DFT results

Q: What does r²SCAN-D4/SMD//B3LYP-D4 give for the aqueous cleavage of the Si-H bond of Si(GeH3)(OH)2-H (a cluster model of SiGe) by F⁻ (3 further explicit waters, etchant at 1 mol/L, associative path) (remark: this method missed its lab check)?
A: The Gibbs energy barrier at 25 °C (largest rise from the reactants or any minimum reached first) is 54.6 kJ/mol and the log10 of the Eyring rate per bond in s⁻¹ (25 °C, 1 mol/L of etchant) is 3.2.

Q: What does RPBE//r²SCAN+rVV10 give for the reaction BH3(g) → BH2* + H* (dissociative adsorption) at the two atoms of one dimer (bare Si and bare Si) on clean Si(001)-(2×1) with one subsurface Sn atom just below the reaction site (in-plane supercell area 2.36 nm²) (remark: not checked against measurements)?
A: The adsorption energy before reaction (negative if bound) is -1.62 eV and the reaction energy (from the separated reactants to the product) is -1.59 eV.

Task: estimate the LDA on r²SCAN+rVV10 geometries result for the 6-cation-layer free-standing (10-10) slab of hexagonal wurtzite GaN (P63mc) (2×1 supercell, 1 H2O adsorbed on each surface per 33 Å² cell) (remark: the same calculation in r2SCAN+rVV10 missed its lab check).
Answer: surface energy (mean of both faces, relative to the crystal and free H2O at 0 K) 0.66 J/m² and energy change from the bare film (per H2O taken up, negative if favorable) -2.595 eV

Q: What does DFT (r2SCAN) give for an O atom (bonded to 1 In and 3 Zn; 3.40 Å from the defect) at an O vacancy (charge +2; the missing O was bonded to 2 In and 2 Zn; nearest metals In at 2.2 Å, Zn at 2.5 Å, Zn at 2.5 Å, In at 2.7 Å and In at 3.2 Å) in amorphous In-Zn oxide (In:Zn = 1:3) (remark: such values missed their lab check; a learned potential made the glass)?
A: The quadrupole coupling C_Q of ¹⁷O is 4.06 MHz and the field-gradient asymmetry η is 0.87.

Task: estimate the DFT (r2SCAN) result for V_Sc-V_Si divacancy in ScSi [Cmcm] (remark: this method missed its lab check on diffusion in compounds; uses lower magnetic states in which it wasn't relaxed).
Answer: migration barrier (along c) 1.39 eV and activation energy of diffusion, formation plus migration (along c, stoichiometric crystal at 300 °C) 4.80 eV

Q: What does DFT (r2SCAN) give for the IDB* inversion domain boundary on (11-20) in InAs [P6_3mc]?
A: The expansion normal to the fault is 0.111 Å.

Task: estimate the HSE06-D3(BJ)//r²SCAN+rVV10 result for the reaction SiHCl3 → SiHCl2* + Cl* on clean silicon (100) surface with p(2×2) ordering of buckled dimers (in-plane cell area 1.18 nm²) (remark: r2SCAN+rVV10 missed its lab check on barriers; a lower path may exist).
Answer: activation barrier (from the adsorbed state) 0.17 eV and transition-state energy (relative to the separated reactants) -0.44 eV

Task: estimate the HSE06 on r²SCAN geometries result for an O atom (bonded to 1 In and 2 Ga at 1.84 to 2.12 Å) in a-In-Ga-O (cation ratio In:Ga = 1:5) (defect-free quenched configuration #1) (remark: such values missed their lab check; a learned potential made the glass).
Answer: quadrupole coupling C_Q of ¹⁷O 7.02 MHz

Task: estimate the LAK with a full core hole on r²SCAN geometries result for an O atom (neighbours Ga at 1.83 Å (which has 4 O), In at 2.09 Å (5 O), In at 2.19 Å (5 O)) in amorphous InGaZnO4 of low density (5.24 g/cm³) (defect-free, quenched sample 4, 1 eV broadening, energy scale calibrated to ZnO's measured peak) (remark: not checked against measurements; a learned potential made the glass).
Answer: peak cross-section of the O K-edge absorption (1st of 4 peaks) 1.11 Mb, peak cross-section of the O K-edge absorption (2nd of 4 peaks) 0.75 Mb, peak cross-section of the O K-edge absorption (3rd of 4 peaks) 0.49 Mb and peak cross-section of the O K-edge absorption (4th of 4 peaks) 0.50 Mb

Task: estimate the DFT (r2SCAN) result for diffusion of interstitial arsenic in alpha-quartz SiO2 (path: the lowest for long-range travel along one line, charge -1) (remark: a rival form or path lies close; depends on the cell's size; not checked against measurements).
Answer: lowest principal value of the saddle's elastic dipole less the ground state's orientation average (positive if it expands the crystal) -7.9 eV, middle principal value of the saddle's elastic dipole less the ground state's orientation average (positive if it expands the crystal) -1.9 eV and highest principal value of the saddle's elastic dipole less the ground state's orientation average (positive if it expands the crystal) 8.7 eV

Task: estimate the DFT (r2SCAN) result for an O vacancy (charge +1; the missing O was bonded to 4 In; nearest metals In at 1.9 Å, In at 2.1 Å, In at 2.5 Å, Zn at 2.9 Å and In at 2.9 Å) in amorphous In-Zn oxide (In:Zn = 1:2) (remark: not checked against measurements; a learned potential made the glass; it may ionize in a larger cell; this form is never the stable one in HSE06).
Answer: standard deviation of the whole ESR pattern from In, Ga and H hyperfine splittings 213.6 mT, standard deviation of the whole ESR pattern from In, Ga and H hyperfine splittings (without the nucleus that adds most) 96.8 mT and participation ratio of the spin (as a share of a cell of about 160 atoms) 0.081

Q: What does ωB97M-V//ωB97X-D3(BJ) give for electron-impact ion-pair formation from gas-phase RuHF3 giving RuF3⁺ and H⁻ (remark: not checked against measurements; a ground state's spin is unsure)?
A: The thermochemical threshold energy at 0 K is 12.26 eV.

Task: estimate the r²SCAN ΔSCF result for an O atom (of a hydroxyl; neighbours Zn at 2.13 Å (which has 4 O), In at 2.17 Å (5 O), In at 2.39 Å (5 O); H at 1.018 Å; 1.02 Å from the defect) at interstitial H (charge +1; as a hydroxyl; nearest metals In at 2.5 Å, Zn at 2.5 Å, In at 2.7 Å, In at 2.7 Å and Zn at 2.7 Å) in amorphous phase of In-Ga-Zn-O with 1:1:2 cation stoichiometry (remark: a learned potential made the glass; without the cell's charged background, about 0.2 eV higher per unit of positive charge).
Answer: core-level O 1s binding-energy shift (relative to its element's mean in the defect-free film) 1.39 eV

Task: estimate the transition-state theory on RPBE result for a lone Ru adatom on the Ir-alloyed Co(0001) surface, with Ir in 25% of top-layer sites (remark: not checked against measurements; the added element's arrangement is assumed).
Answer: rate per path of hopping in the easiest direction (25 °C) 3.6e+06 s⁻¹, rate per path of hopping in the easiest direction (100 °C) 5e+07 s⁻¹, rate per path of hopping in the easiest direction (250 °C) 1e+09 s⁻¹ and rate per path of hopping in the easiest direction (400 °C) 5.3e+09 s⁻¹

Task: estimate the transition-state theory on r²SCAN+rVV10 (no better than guessing on published processes) result for the initial uptake of MoO2Cl2 after the inhibitor butanal (100 Pa; a full layer wherever it stays) on bare Mo(110) surface against an AlN(0001) surface with mixed NH2/NH3 termination, three NH2 for every NH3 on the top Al atoms (precursor supplied at 10 Pa) (remark: this method missed its lab check on sticking probabilities; first steps on ideal surfaces, not a film's selectivity; the limits are for a further step that takes 1 s or no time; this approach missed its lab check on selectivity; uptake on AlN is rough; uptake on Mo(110) is rough).
Answer: lower limit of log10 of the uptake rate on Mo(110) over that on AlN (250 °C) -8.7, lower limit of log10 of the uptake rate on Mo(110) over that on AlN (400 °C) -6.5, lower limit of log10 of the uptake rate on Mo(110) over that on AlN (550 °C) -5.1, upper limit of log10 of the uptake rate on Mo(110) over that on AlN (250 °C) -5.4, upper limit of log10 of the uptake rate on Mo(110) over that on AlN (400 °C) -4.0 and upper limit of log10 of the uptake rate on Mo(110) over that on AlN (550 °C) -3.0

Q: What does optB88-vdW//rev-vdW-DF2 give for the reaction CH3N* → CH3* + N* on Ru(10-15) (remark: the same calculation in rev-vdW-DF2 missed its lab check)?
A: The activation barrier from the adsorbed reactant is 1.34 eV.

Task: estimate the LAK on r²SCAN geometries result for an O vacancy (charge +1; the missing O was bonded to 3 Ga; nearest metals Ga at 1.7 Å, Ga at 1.9 Å, Ga at 2.1 Å, Ga at 3.0 Å and Ga at 3.5 Å) in amorphous Ga2O3 (remark: not checked against measurements; a learned potential made the glass; this form is never the stable one in HSE06).
Answer: standard deviation of the whole ESR pattern from In, Ga and H hyperfine splittings 70.1 mT, standard deviation of the whole ESR pattern from In, Ga and H hyperfine splittings (without the nucleus that adds most) 13.1 mT and participation ratio of the spin (as a share of a cell of about 180 atoms) 0.042

Q: What does ωB97M-V//ωB97X-D3(BJ) give for the gas-phase protolysis SiH(CH3)3 + HI → SiHI(CH3)2 + CH4?
A: The reaction enthalpy at 298 K is -91.0 kJ/mol, the Gibbs energy of reaction at 100 °C and 1 bar is -92.2 kJ/mol, the Gibbs energy of reaction at 200 °C and 1 bar is -92.3 kJ/mol, the Gibbs energy of reaction at 300 °C and 1 bar is -92.2 kJ/mol and the Gibbs energy of reaction at 400 °C and 1 bar is -91.9 kJ/mol.

Q: What does one-shot HSE06 on r²SCAN+rVV10 orbitals and geometries give for a freestanding (112)-oriented tetragonal HfO2 (P42/nmc) thin film with a thickness of 8 cation layers (indices referred to a 3.6 × 3.6 × 5.2 Å cell, in-plane lattice parameters optimized, as-cut areas used, clean surfaces) (remark: not checked against measurements; the film left that phase as it relaxed, and what it became depends on the search)?
A: The excess energy per surface area (mean of both faces, relative to the crystal) is 1.126 J/m² and the energy relative to the bulk monoclinic (P21/c) phase is 475.0 meV per cation.

Task: estimate the DFT (r2SCAN) result for Ni migration by the interstitial mechanism in W2C [P-31m].
Answer: Bader charge of Ni (at the transition state) -0.51 e, magnetic moment of Ni (at the transition state) 0.0 μB, relaxation volume (at the transition state) 12.4 Å³, shortest Ni-W distance (at the transition state) 2.16 Å and shortest Ni-C distance (at the transition state) 2.64 Å

Task: estimate the PBE0-D3(BJ)//ωB97X-D3(BJ) result for the gas-phase dissociative electron attachment e⁻ + W(iPr)F5 → W(iPr)F4 + F⁻ (remark: not checked against measurements).
Answer: thermochemical threshold energy at 0 K 1.01 eV

Q: What does DFT (r2SCAN) give for Si_Ga at the (111) CTB in GaSb [F-43m] (rotational twin, charge state +1) (remark: not checked against measurements)?
A: The segregation energy (on the site nearest the fault plane, negative if bound, from the side of the polar fault on which the guest's energy is lower) is -0.007 eV and the segregation energy (on the lowest site near the fault, negative if bound, from the side of the polar fault on which the guest's energy is lower) is -0.010 eV.

Q: What does harmonic transition-state theory on RPBE//rev-vdW-DF2 give for the surface reaction CH3O* → HCHO* + H* on the Si-terminated IrSi(011) surface (axes b < a < c)?
A: The log10 of the forward rate constant in s⁻¹ (200 °C) is -2.9, the log10 of the forward rate constant in s⁻¹ (300 °C) is -0.3, the log10 of the forward rate constant in s⁻¹ (400 °C) is 1.4 and the log10 of the backward rate constant in s⁻¹ (300 °C, per site at unit coverages) is 5.3.

Task: estimate the DFT (PBEsol) result for the Al vacancy on Al/Zr-terminated L12 Al3Zr(100) (ideal cut, lowest-energy termination) (remark: not checked against measurements).
Answer: effective formation energy (against the bulk, stoichiometric crystal at 300 °C) 1.68 eV